Calculated properties

formula  symmetry  system  theory  remark  result
Ni2Zr2Ge3  P21/m, no. 11  gold atom occupying a nickel lattice site, sublattice concentration 1/8  TM  -  density of states within about 0.4 eV of the Fermi level 0.481 states/eV per atom
In6GaP5As2  Cm, no. 8  neutral indium monovacancy (site 3 of 6), pure-element reservoirs, 42-atom supercell  r²SCAN  doubtful  formation energy 3.52 eV
Pt3Al  P4/mbm, no. 127  lutetium atom occupying a platinum lattice site (site 2 of 3), sublattice concentration 1/24  GGA-PBEsol  -  substitution energy -1.59 eV
NaCuBrI  P3m1, no. 156  (11-20) face, thickness t = 6.5 Å  HISS  -  ionization potential 6.79 eV
HfPdCuIn  F-43m  Au substituting for Pd, 1 in 8  GGA-PBEsol  -  substitution energy 0.53 eV
Y4P3Se  I4/mmm, no. 139  bismuth atom occupying an yttrium lattice site (next to 5 P and 1 Se), sublattice concentration 1/16  rev-vdW-DF2  doubtful: it includes the strain energy of another functional's geometry  substitution energy 4.41 eV
Y2HfN3  I4/mmm, no. 139  -  r²SCAN  -  density of states within about 0.2 eV of the Fermi level 0.178 states/eV per atom
Hf2Zr2Al3  P6/mmm, no. 191  tantalum atom occupying a zirconium lattice site, sublattice concentration 1/12  HSE  doubtful: it includes the strain energy of another functional's geometry  substitution energy 0.74 eV
PuB2C  R-3m, no. 166  -  DFT-LDA  -  density of states within about 0.4 eV of the Fermi level 1.319 states/eV per atom; spin polarisation near the Fermi level 80.01 %; largest spin moment on one atom 4.215 μB
ZnO  P3m1, no. 156  neutral oxygen monovacancy (site 1 of 6), supercell of 36 atoms, under oxygen-rich conditions  r²SCAN  -  formation energy 4.13 eV
LaCu2BiO2Se2  P4mm, no. 99  arsenic atom occupying a selenium lattice site (site 2 of 2), sublattice concentration 1/8  GGA-PBEsol  doubtful  net spin moment of the cell 0.307 μB; largest spin moment on one atom 0.035 μB
V3Te2  I4/mmm  sheet, 1 layer  DFT-LDA  -  density of states within about 0.2 eV of the Fermi level 0.729 states/eV per atom
Rh5Co  P-3m1, no. 164  -  r²SCAN  -  density of states within about 0.2 eV of the Fermi level 1.192 states/eV per atom; spin polarisation near the Fermi level -12.81 %; largest spin moment on one atom 2.166 μB
Y3Pt2Ni  P21/m, no. 11  calcium atom occupying an yttrium lattice site (next to 1 Ni and 6 Pt), sublattice concentration 1/12  DFT-LDA  doubtful: it includes the strain energy of another functional's geometry  substitution energy 0.75 eV
BeTlBr3  C2/m, no. 12  (001) face, thickness t = 5.4 Å  HSE  -  ionization potential 7.32 eV
La4PdZn  P4/mcc  (101) surface, 7.0 Å film  HSE  -  work function 2.92 eV